compound, space group, case, functional, remark, result
NiAl, Pm-3m, "interstitial He, most stable site, He taken from He gas", PBEsol on rescaled r2SCAN geometries, not checked against measurements, solution energy (without zero-point energy) 4.66 eV; solution energy (with zero-point energy from r2SCAN) 4.74 eV
purple plague, Fm-3m, Mn_{Au}, PBEsol on r2SCAN geometries, not checked against measurements, solution energy (against bulk Mn and bulk Au) 2.18 eV
niobium nitride, P-6m2, Rh_{N}, DFT (r2SCAN), not checked against measurements, solution energy (against bulk Rh and N2) 8.86 eV
iridium interstitial in amorphous ZrO2, -, "charge state -1, EF at midgap, averaged over the lowest-energy site of each cell", r2SCAN+rVV10 on r2SCAN geometries, not checked against measurements; a learned potential made the glass, solution energy (against bulk Ir) 3.66 eV; solution energy (against a free Ir atom) -3.92 eV
platinum dialuminide, Fm-3m, "Bi_{Pt}, chemical-potential range limited by precipitation of the pure elements or by vacancies forming spontaneously, without other compounds as competing phases", RPBE on r2SCAN geometries, not checked against measurements, "solution energy (Pt-rich, Bi from bulk Bi) 3.22 eV; solution energy (Al-rich, Bi from bulk Bi) 0.58 eV"
trimolybdenum silicide, Pm-3n, "Bi_{Si}, chemical-potential range limited by precipitation of the pure elements or by vacancies forming spontaneously, without other compounds as competing phases", RPBE on r2SCAN geometries, not checked against measurements, "solution energy (Mo-rich, Bi from bulk Bi) 2.55 eV; solution energy (Si-rich, Bi from bulk Bi) 3.77 eV"
rhodium interstitial in amorphous As2Se3, -, "charge state +1, EF at midgap, averaged over the lowest-energy site of each cell", HSE06 on r2SCAN geometries, not checked against measurements; a learned potential made the glass; the guest binds to a flaw of the glass in some cells, solution energy (against a free Rh atom) -5.16 eV
rhodium interstitial in amorphous In2O3, -, "charge state -1, EF at midgap, averaged over the lowest-energy site of each cell", PBEsol on r2SCAN geometries, not checked against measurements; a learned potential made the glass; charge or spin leaves the guest in some cells, solution energy (against bulk Rh) 1.29 eV; solution energy (against a free Rh atom) -5.38 eV
TiSi2, Cmcm, "Cr on Ti's site, rich limits set by the pure elements or spontaneous vacancies, ignoring other compounds", RPBE on r2SCAN geometries, not checked against measurements, "solution energy (Ti-rich, Cr from bulk Cr) 1.69 eV; solution energy (Si-rich, Cr from bulk Cr) 0.31 eV"
AlTiN2, I4_1/amd, "Pd_{i}, chemically ordered alloy", DFT (r2SCAN), not checked against measurements, solution energy (against bulk Pd) 9.15 eV
tungsten mononitride, Pm-3m, Na_{i}, DFT (r2SCAN), not checked against measurements, solution energy (against bulk Na) 0.74 eV
rhodium aluminide, Pm-3m, vanadium substitutional on Al, optB86b-vdW on r2SCAN geometries, not checked against measurements, solution energy (against bulk V and bulk Al) 1.91 eV